Simulation summary

Formula & Symmetry & Functional & Remark & Formation energy [eV per atom] \\
\hline
AlGa$_{2}$Sb$_{2}$P & Imm2 & DFT (LDA) & - & -0.2 \\
AlV$_{2}$TiC$_{2}$ & P6$_{3}$/mmc & MACE-MPA-0 (machine-learned potential) & - & -0.7 \\
Bi$_{2}$Se$_{3}$O$_{10}$ & C2/c & DFT-r2SCAN & - & -1.0 \\
RuAg & P4/mmm & RPA@PBEsol & doubtful: it includes the strain energy of another functional's geometry & 0.6 \\
GaAl$_{5}$NP$_{3}$As$_{2}$ & Pm & DFT-PBEsol & - & -0.5 \\
Zr$_{3}$MgC & Pm-3m & WC & - & -0.4 \\
CoScBaO$_{6}$ & P312 & BEEF-vdW & - & -1.8 \\
ZnAl4As4S & R3m & SevenNet-0 (machine-learned potential) & - & -0.5 \\
Pb$_{4}$GeSe$_{5}$ & I4 & DFT-r2SCAN & - & -0.6 \\
Co2Pt3Ni2 & Cm & MACE-MPA-0 (machine-learned potential) & - & 0.0 \\
ordered SrSn$_{0.75}$Si$_{0.25}$ & Pmm2 & DFT (LDA) & doubtful: it includes the strain energy of another functional's geometry & -0.7 \\
CaAsP$_{2}$ & P-1 & DFT-HSE06 & - & -0.6 \\
InNb$_{2}$O$_{6}$ & C2/m & DFT-HSE06 & doubtful: it includes the strain energy of another functional's geometry & -2.4 \\
Pd$_{2}$Ni$_{7}$ & P-62m & PET-OMat-S (machine-learned potential) & - & 0.1 \\
Sb$_{3}$N$_{5}$ & C2/c & PBEsol+D3 & doubtful: it includes the strain energy of another functional's geometry & 0.8 \\
Zn$_{4}$HfSc$_{3}$ & P4/mmm & optPBE-vdW & - & -0.3 \\